r2SCAN run on Sr7Ta4V2O21 [R32] finished: largest transfer integral within the frontier d-band manifold = 0.283 eV, on-site energy spread within the frontier d manifold = 0.03 eV, frontier d-band width W = 1.33 eV, electronic dimensionality from the connectivity of the dominant hopping integrals = 2